## Cu1 Fe1 In1 O4 [#10]
r2SCAN+U results
shear modulus: 57 GPa
Young's modulus E: 153 GPa

## Al1 B1 Hf1 O5 [#19]
DFT (r2SCAN) results
formation energy: -3.1 eV/atom

## Ba1 Bi1 In2 Sb1 [#10], (210) slab
r2SCAN+rVV10 results
valence band maximum below the vacuum level: 3.9 eV

## Co2 Ga4 Mn1 [#123]
PBEsol+DMFT at 600 K with a fixed double counting, paramagnetic results
paramagnetic DMFT band gap: 0.0 eV
largest equal-time local moment along one axis in DMFT: 2.80 Bohr magnetons
long-time local moment from DMFT: 2.27 Bohr magnetons

## F5 Ir1 Ti1 [#2]
r2SCAN+U results
mass per unit volume: 6.14 g/cm³
energy relative to competing phases: 81 meV atom⁻¹
DOS(E_F): 0.25 per eV per atom

## Ba3RhAs3 [F-43m]
DFT (r2SCAN) results
mass per unit volume: 5.04 g/cm³
energy relative to competing phases: 222 meV atom⁻¹
atomization energy per atom: 3.86 eV/atom
DOS(E_F): 0.45 per eV per atom

## Cu3 Li7 Na4 Si1 Te9 [#20], (910) slab
DFT (r2SCAN) results
E_surf: 0.3 J/m²

## Mn2TiSn [Fm-3m], j: 0.9, double counting: fixed, bands: r2scan, kelvin: 600
r2SCAN+DMFT at 600 K with J = 0.9 eV and a fixed double counting results
minimum of the magnetic-ion character at the VBM and at the CBM (DMFT, 0 if gapless or if the gap is set by a wide band): 0.00 %

## Sn1 Sr4 Te5 [#79]
r2SCAN+rVV10 results
formation energy: -1.7 eV/atom

## Fe1 O4 Zr1 [#14]
r2SCAN+U results
maximum atomic magnetic moment μ_max: 3.30 Bohr magnetons
spontaneous magnetization: 0.00 T
magnetic energy difference ΔE = E_other − E_FM (lowest-energy other order): -9 meV per magnetic atom

## Bi2CoTe5 [C2/m]
r2SCAN+rVV10 results
magnetic moment per atom: 0.0 Bohr magnetons per atom

## Mo1 Nb1 Sn2 [#139]
DFT (r2SCAN) results
formation energy: 0.0 eV/atom

## Mn4 O5 Zn1 [#186]
r2SCAN+U results
mass per unit volume: 4.66 g/cm³
energy relative to competing phases: 11 meV atom⁻¹

## Ge4 Rh1 [#152]
DFT (r2SCAN) results
mass per unit volume: 7.49 g/cm³
energy relative to competing phases: 96 meV atom⁻¹
atomization energy per atom: 4.32 eV/atom
DOS(E_F): 0.29 per eV per atom
lab value: density = 7.56 g/cm³ (calculated from X-ray cell)

## Cl4 Ga1 Te3 [#1]
r2SCAN+rVV10 results
mass per unit volume: 3.82 g/cm³
energy relative to competing phases: 13 meV atom⁻¹
atomization energy per atom: 2.80 eV/atom

## FeSi-type PtAl
DFT (r2SCAN) results
shear modulus: 83 GPa
Young's modulus E: 219 GPa

## B2 Ba2 F14 Si1 [#1], gap: HSE06, wavelength: 258, thickness: 500
an independent-particle absorption spectrum (r2SCAN, shifted to HSE06's gap) results
calculated offset of the absorption edge above E_g: 0.64 eV
n(258 nm): 1.46
birefringence Δn at 258 nm: 0.012

## Ni4 O8 Pb1 [#2]
hybrid DFT (HSE06) results
remark: the magnetic order is undecided
maximum atomic magnetic moment μ_max: 0.87 Bohr magnetons
spontaneous magnetization: 0.00 T

## Cs1 F13 Zr3 [#164], (0001) slab
DFT (r2SCAN) results
E_surf: 0.2 J/m²

## Al8 Cu4 Fe2 Mg3 Te20 [#121]
DFT (r2SCAN) results
calculated lowest direct bandgap: 0.30 eV
calculated band gap in the presence of spin-orbit coupling: 0.18 eV

## Ga3 S4 [#63]
r2SCAN+rVV10 results
mean atomic volume: 23 Å3/atom

## Al1 Ba2 N3 Ni1 [#12]
DFT (r2SCAN) results
mean atomic volume: 17 Å3/atom

## Mn3 Ti2 Zr1 [#160]
DFT (r2SCAN) results
mass per unit volume: 5.97 g/cm³
energy relative to competing phases: 33 meV atom⁻¹
atomization energy per atom: 4.22 eV/atom
DOS(E_F): 0.95 per eV per atom

## CaCl2 [Fm-3m]
r2SCANh results
formation energy: -2.7 eV/atom
lab value: CaCl2 (hydrophilite, Pnnm): formation enthalpy = -795.8 kJ/mol, or -2.749 eV/atom (298.15 K)